First-principles data

LDA predicts that F substituting for O in xenotime YPO4 (I41/amd) (1 in 24) (remark: doubtful: it includes the strain energy of another functional's geometry) has a ΔE_sub of 2.30 eV.
CHGNet 0.3.0+D3(BJ) (machine-learned potential) gives an isolated sheet of BiSbTe₃ (R3m) (2 layers thick) a cleavage energy Ecl of 0.38 J/m2.
LDA predicts that a neutral Zr-on-Se antisite (site 4 of 5) in a sheet of Hf2ZrSe5Te (27-atom cell, from the pure elements) (remark: doubtful: it includes the strain energy of another functional's geometry) has a formation enthalpy of 4.68 eV.
LDA predicts that the (110) SnCo₂V surface (Fm3̄m) (film thickness 8.4 Å) has a work function φ of 4.76 eV.